Computed values

[HSE] quartz (O2Si) in P3221, Zr–vacancy complex (Zr_Si–v_O), charge +1, spin 1/2, about C1 symmetry, nucleus: Zr with 3 O at 1.89 Å, part of the defect, 3.03 Å from the atom with the most spin (remark: this charge is never the stable one): ⁹¹Zr quadrupole coupling constant CQ = -37.5 MHz, quadrupole asymmetry parameter = 0.41, Voronoi spin population of the atom = 0.280 electrons, s contribution to the site's PAW-sphere spin magnetisation = 0.038 electrons, l = 1 component of the spin population in the atom's PAW sphere = 0.014 electrons, integrated d spin density inside the atomic PAW sphere = 0.076 electrons
[r²SCAN+rVV10] O/TiN(111) (1 ML in bulk-continuation N sites, 1/3 of the O present as OH), Ti atom (bonded to 4 Cl, and to O of the surface) of intact adsorbed TiCl4, at a coverage of 1.08/nm² (remark: an idealized termination): distance from Ti to its nearest bonded Cl neighbour = 2.24 Å, largest bonded Ti–Cl distance = 2.32 Å, Ti–O(surf) bond length = 1.90 Å, z − z(top heavy atom of the adsorbate-free surface) = 2.1 Å
[RPBE + transition-state theory with a kT/h prefactor] three-coordinated Si defect (2 × N, 1 × O neighbors) near the interface of Si(001) with Si4O5N2, 4.1 Å into the amorphous Si4O5N2 from interface 1, total charge 0, reaction: Si-H + HF → Si-F + H2 (remark: one path at one site in one model; an end point may not be fully relaxed; more than one step, with one saddle converged; not checked against measurements): log10(kf/s⁻¹) with zero-point energy correction at 125 °C = 1.2, log10(kf/s⁻¹) with zero-point energy correction at 400 °C = 6.2
[r²SCAN] θ-CuAl2 (101)[010] symmetric tilt grain boundary with W replacing Al, GB solute coverage = 1.08 atoms nm⁻² (remark: a lower structure of the clean boundary exists): minimum W-Al internuclear distance = 2.62 Å, minimum W-Cu internuclear distance = 2.78 Å, Δδn (normal expansion, relative to clean GB) = -0.01 Å
[LAK on r²SCAN geometries] a-In-Ga-O (cation ratio In:Ga = 1:5), O atom (bonded to 3 Ga at 1.88 to 1.95 Å) (the lower in coupling of 2 such), undefected host, quenched structure no. 2 (remark: such values missed their lab check; a learned potential made the glass): ¹⁷O C_Q = 4.05 MHz
[DFT-LDA] wurtzite Al0.75Sc0.25N with 8.33% B on the cation sublattice, (0001) film, +3% epitaxial strain, one Al32Sc12B4N48 SQS supercell (remark: not checked against measurements): a = 3.282 Å, c lattice parameter = 4.713 Å
[HISS] Ga dangling bond (backed by three N) with Ge in place of the Ga near the interface of Al2SiO5 on GaN(0001), depth 0.8 Å in the GaN, Ga-polar (0001) face against Al2SiO5, interface 1 (remark: one site in one model; shallow levels aren't counted): lowest-energy charge state with the Fermi level at the GaN valence band edge = 2 e, thermodynamically stable charge state at EF = E_CBM in GaN = 0.00 e
[ωB97X-D3(BJ)] gaseous CrBr2, name: chromium dibromide: Hirshfeld charge on Cr = 0.53 e, Hirshfeld charge per Br atom = -0.27 e, Hirshfeld spin on Cr = 3.92, Hirshfeld spin population per Br atom = 0.04